crystal & space group & case & theory & remark & result & observed \\
\hline
Ca$_2$Pd$_3$NiAs$_4$ (calcium palladium nickel arsenide) & P$\bar{4}$m2 & neutral native Ni interstitial (Ni$_{i}$), supercell of 30 atoms & DFT-r2SCAN & - & electronic DOS in a window of about ±0.4 eV centered on the Fermi energy 0.462 states/eV per atom & - \\
Cu3Au-type MnPt$_3$ & - & - & TASK & - & electronic DOS in a window of about ±0.4 eV centered on the Fermi energy 0.643 states/eV per atom; DOS spin polarization near E$_F$ 10.64 %; largest local spin magnetic moment μ$_{spin}$ 4.209 Bohr magnetons & ordered moment = 3.6 μB (Cu3Au type, for Mn, 77 K, neutron diffraction and magnetization) \\
hafnium disilicide (HfSi$_2$) & C2/c & - & DFT-r2SCAN & - & electronic DOS in a window of about ±0.4 eV centered on the Fermi energy 0.241 states/eV per atom & - \\
YScGe2 & Pmc21 & neutral Sc-on-Y antisite, 32-atom cell & DFT-PBEsol & - & electronic DOS in a window of about ±0.4 eV centered on the Fermi energy 0.507 states/eV per atom & - \\
Ba$_2$CuPoO$_6$ & Fm$\bar{3}$m & neutral Cu on the Po site (Cu$_{Po}$), supercell of 40 atoms & WC & - & electronic DOS in a window of about ±0.4 eV centered on the Fermi energy 0.526 states/eV per atom & - \\
K$_2$TaSnO$_6$ (potassium tantalum tin oxide) & Fm$\bar{3}$m & In at the Sn position (In$_{Sn}$), 1 out of 4 & DFT-HSE06 & - & electronic DOS in a window of about ±0.4 eV centered on the Fermi energy 0.488 states/eV per atom & - \\
LaNi$_4$Si (lanthanum nickel silicide) & Cmmm & neutral Si vacancy defect (v$_{Si}$), supercell of 36 atoms & DFT-PBEsol & - & electronic DOS in a window of about ±0.4 eV centered on the Fermi energy 0.610 states/eV per atom & - \\
CoNiCu2 & P3m1 & Ga substituting for Ni (next to 3 Co, 3 Cu and 6 Ni), 25% Ga & DFT-HSE06 & doubtful: the cells may be in different spin or electronic states, so their differences needn't come from the stated change & electronic DOS in a window of about ±0.4 eV centered on the Fermi energy 0.281 states/eV per atom; DOS spin polarization near E$_F$ -16.54 %; net spin magnetization integrated over the cell 10.64 Bohr magnetons; largest local spin magnetic moment μ$_{spin}$ 2.179 Bohr magnetons & - \\